DFT (r2SCAN) run on In6NP4As in R3, No. 146, +2% (0001) biaxial strain, out-of-plane dimension fixed finished: average nearest-neighbour interatomic distance = 2.430 angstrom, shortest P–X distance (X in the first shell) = 2.541 angstrom, longest center-to-vertex distance in the P coordination polyhedron = 2.614 angstrom
DFT (PBEsol) run on BaAs2 in P21/m, on the lattice of CaAs2 finished: average nearest-neighbour interatomic distance = 2.646 angstrom, Ba-site bond length averaged over the 9 nearest neighbours = 3.092 angstrom
DFT (r2SCAN) run on intermetallic LaPtZnAl2 in I4mm, No. 107, with the lattice vectors of SrPtZnAl2 finished: average nearest-neighbour interatomic distance = 2.683 angstrom, La-site bond length averaged over the 16 nearest neighbours = 3.397 angstrom
DFT (r2SCAN) run on GaAl2N3 in P-3m1, +2% uniaxial strain along [11-20], other dimensions held finished: average nearest-neighbour interatomic distance = 2.039 angstrom, shortest Ga–X distance (X in the first shell) = 2.090 angstrom, longest center-to-vertex distance in the Ga coordination polyhedron = 2.106 angstrom
DFT (r2SCAN) run on In3GaAs2Bi2 in Pmm2, No. 25, with the lattice vectors of In3GaAs2Sb2 finished: average nearest-neighbour interatomic distance = 2.622 angstrom, Bi-site bond length averaged over the 4 nearest neighbours = 2.788 angstrom
DFT (r2SCAN) run on intermetallic Fe4Al3 in I4/mmm, No. 139, uniaxial strain ∥ [001]: +4.5%, transverse dimensions constant finished: average nearest-neighbour interatomic distance = 2.522 angstrom, shortest Fe–X distance (X in the first shell) = 2.477 angstrom, longest center-to-vertex distance in the Fe coordination polyhedron = 3.266 angstrom
DFT (r2SCAN) run on magnesium calcium oxide MgCaO2 in R-3m, No. 166, with the lattice vectors of MgCdO2 finished: average nearest-neighbour interatomic distance = 2.200 angstrom, Ca-site bond length averaged over the 6 nearest neighbours = 2.316 angstrom
DFT (r2SCAN) run on ordered Mg0.4Cd0.6Te in I-4m2, No. 119, uniaxial strain ∥ [100]: +2.4%, transverse dimensions constant finished: average nearest-neighbour interatomic distance = 2.835 angstrom, shortest Cd–X distance (X in the first shell) = 2.853 angstrom, longest center-to-vertex distance in the Cd coordination polyhedron = 2.870 angstrom
DFT (r2SCAN) run on Zn2Hg4Se5Te in P3m1, No. 156, +3% (10-10) biaxial strain, out-of-plane dimension fixed finished: average nearest-neighbour interatomic distance = 2.639 angstrom, shortest Te–X distance (X in the first shell) = 2.727 angstrom, longest center-to-vertex distance in the Te coordination polyhedron = 2.829 angstrom
hybrid DFT (HSE06) run on ordered In0.25Ga0.75N in R3m, No. 160, +1.5% shear deformation between [1-100] and [11-20] finished: average nearest-neighbour interatomic distance = 1.959 angstrom, shortest In–X distance (X in the first shell) = 2.077 angstrom, longest center-to-vertex distance in the In coordination polyhedron = 2.162 angstrom
DFT (PBEsol) run on intermetallic Fe3NiCo2 in Cmmm, No. 65, with the lattice vectors of Fe3PtCo2 finished: average nearest-neighbour interatomic distance = 2.532 angstrom, Ni-site bond length averaged over the 12 nearest neighbours = 2.545 angstrom
DFT (r2SCAN) run on copper indium gallium telluride Cu2InGaTe4 in I-42m, No. 121, +1.5% (001) biaxial strain, out-of-plane dimension fixed finished: average nearest-neighbour interatomic distance = 2.645 angstrom, shortest Te–X distance (X in the first shell) = 2.604 angstrom, longest center-to-vertex distance in the Te coordination polyhedron = 2.851 angstrom